Computed values

| Compound | Case | Theory | Remark | Interfacial expansion normal to the DW [pm] |
|---|---|---|---|---|
| 180° DW on (31-40) in wurtzite-type AlP | IDB* structure, kink-kink separation 3.5 cells, kink-mediated wall motion using the existing kinks, ε_biax = +3% (⊥ polar axis) | r2SCAN+rVV10 | this method missed its lab check | 7 |
| 180° DW on (10-10) in wurtzite-type ZnS | zigzag inversion domain boundary IDB* | r2SCAN+rVV10 | this method missed its lab check | 7 |
| 180° DW on (11-20) in wurtzite-type ZnO | armchair IDB, -4% biaxial strain in the c-plane | r2SCAN+rVV10 | this method missed its lab check | 10 |
| 180° DW on (21-30) in wurtzite-type InN | IDB* structure, kink-kink separation 2.5 cells, kink-mediated wall motion using the existing kinks, ε_biax = +4% (⊥ polar axis) | r2SCAN+rVV10 | this method missed its lab check; one structure has almost no gap | 6 |
| 180° DW on (10-10) in wurtzite-type AlN | IDB* model of the zigzag inversion domain boundary, ε_11 = ε_22 = +1% (3 = polar axis) | r2SCAN+rVV10 | this method missed its lab check | 3 |
| the 180° domain wall on (11-20) in wurtzite GaN | the armchair inversion boundary, at +3% biaxial strain across the polar axis | r2SCAN+rVV10 | this method missed its lab check | 6 |
| 180° DW on (21-30) in wurtzite-type CuBr | IDB* structure, kink-kink separation 2.5 cells, kink-mediated wall motion using the existing kinks, ε_biax = +3% (⊥ polar axis) | r2SCAN+rVV10 | this method missed its lab check | -4 |